First-principles data

Ac2IrTl4In4 [P4/mmm] by isotropic Eliashberg theory in PBEsol → isotropic Eliashberg T_c 0.2 K
LiMoO4Rb [P3, no. 143] by r2SCAN+U → average volume per atom 17.5 Å3/atom
MgO6P2 [P4_32_12, no. 96] by r2SCAN+rVV10 → average volume per atom 12.9 Å3/atom
Ta3C2N [R-3m] by r2SCAN → ΔH_f -0.87 eV per atom
L12 LaPd3 by phonons alone in r2SCAN, at 300 K → electronic mean free path ℓ at T = 300 K calculated with r²SCAN 25.2 nm
AlKO2 [I-42d, no. 122] by r2SCAN → ε(0) 8.0
OsB [P63/mmc] by LDA → inverse absorption coefficient α⁻¹ at 30.4 nm from time-dependent density functional theory 22.4 nm, inverse absorption coefficient α⁻¹ at 58.4 nm from time-dependent density functional theory 4.5 nm, R(30.4 nm) from TDDFT 1.72 %, R(58.4 nm) from TDDFT 43.7 %
Na8PdBi7Sb2 [Pm] by r2SCAN+rVV10 → calculated density 6.88 g cm⁻³, cohesive energy (E_coh) 2.43 eV per atom, DOS at E_F 0.31 per eV per atom
SrAu2Ga5 [P4mm] by r2SCAN+rVV10 → ΔH_f -0.45 eV per atom
AlBBeTi2 [Amm2, no. 38] by r2SCAN → bulk resistivity at room temperature 21.3 μΩ-cm
BiF5Tl2 [C2, no. 5] by r2SCAN → total magnetic moment per atom 0.00 μ_B/atom
chalcopyrite ZnSiAs2 [I-42d] by HSE06 → total magnetic moment per atom 0.00 μ_B/atom
Zr3Pd4As4 [P-43m] by HSE06 → theoretical minimum vertical gap between the valence and conduction bands 1.18 eV
CoLi2O4Rh [Pm, no. 6], NM calculation by r2SCAN+U → ΔH_f -1.56 eV per atom
F6HfZn [P2_1/c, no. 14] by r2SCAN, of the electrons alone, at long wavelengths → RI 1.471, birefringence Δn 0.004
K2Ta4O11 [R-3c] by r2SCAN → compression modulus 189 GPa
I2Pb [Pnma, no. 62] by r2SCAN → optical permittivity ε_opt 6.86; vs measured: I2Pb (2H, P-3m1): electronic permittivity = 5.9 (along c)
CsI3Si [R3m, no. 160] by r2SCAN+rVV10 → average volume per atom 40.7 Å3/atom
B2Ni5Si [I4/mcm, no. 140] by r2SCAN, from the optical spectrum → Drude plasma frequency 3.86 eV
Au2BaSb2Sr [P-6m2, no. 187] by PBEsol with the coupling to phonons → electronic heat capacity coefficient γ_el 3.72 mJ/(mol K²)
Cd2ZnTeO6 [P21/c] by r2SCAN → maximum eigenvalue of the hole effective-mass tensor 11.89 m0, energy separation to the next band at the valence band maximum 0.01 eV, minimum energy separation to the next conduction band for states near the CBM 2.88 eV, minimum VB1–VB2 splitting over states near the VBM 0.00 eV, splitting between the spin-up and spin-down conduction band minima 0.00 eV, energy separation between the VBM and the opposite-spin valence band edge 0.00 eV
Ca2O8Ti3 [Cmm2, no. 35] by HSE06 → theoretical band gap 4.40 eV
Nb2Pd2Zn [I4/mmm] by PBE → ΔH_f -0.38 eV per atom
Li5ReO6 [P3112] by r2SCAN → total magnetic moment per atom 0.00 μ_B/atom